Compound; Symmetry; Method; Result
Ti2HfCN2; No. 139; PBEsol; "elastic constant C33 651.8 GPa; elastic constant C44 177.1 GPa; VRH Poisson's ratio 0.210; longitudinal acoustic velocity (polycrystalline average) 8.010 km s⁻¹; transverse acoustic velocity v_T in polycrystalline form 4.850 km s⁻¹; Θ_D (elastic) 732.1 K"
Hg3Zn3STe5; No. 156; LDA; "elastic constant C33 98.02 GPa; elastic constant C44 15.92 GPa; VRH Poisson's ratio 0.338"